Simulation summary

We ran transition-state theory on rev-vdW-DF2//r2SCAN+rVV10 on the reaction O-H* + Ru(EtCp)2 → O-Ru(EtCp)* + EtCpH (Ru(EtCp)2 = bis(ethylcyclopentadienyl)ruthenium) at a full inhibitor layer of 2,2,6,6-tetramethyl-3,5-heptanedione (enol) (bound by Hthd + OH* → C11H19O2* + H2O; 1.4 per nm²), less one molecule per cell, on amorphous SiO2 with 4.1×10¹⁴ OH/cm² (in-plane cell area 1.45 nm², pressure of the gas 10 Pa) (remark: not checked against measurements; one patch of a glass that a learned potential made; the slab has a lower form; with estimated vibrations) and found that its Arrhenius activation energy of the reaction from the adsorbed state at 250 °C is 1.53 eV, its common logarithm of the forward reaction rate coefficient (per second, from the adsorbed state) at 250 °C is -1.5, its log10 kr (reverse reaction, kr in s⁻¹) at 250 °C is 4.4, its activation energy from the local Arrhenius slope for gaseous product desorption at 250 °C is 2.02 eV, its log10 k_des (k_des in s⁻¹) for the gaseous product at 250 °C is -3.8 and its log10(forward TOF / s⁻¹) at 250 °C, without the back reaction is -7.7.